DFT results

- 6-layer stack of BN in Ab Ca Ab Ca Ab Bc stacking, stacking written from the bottom layer up, anion sites capitalized: HSE06 on r2SCAN+rVV10 geometries (remark: not checked against measurements) E_VBM relative to the top-surface vacuum level, at k = Γ + 0.95(K − Γ) -6.436 eV, fraction of the VBM probability density in layer 1 from the bottom 10 %, fraction of the VBM probability density in layer 2 from the bottom 56 %, fraction of the VBM probability density in layer 3 from the bottom 12 %, fraction of the VBM probability density in layer 4 from the bottom 21 %, fraction of the VBM probability density in layer 5 from the bottom 2 %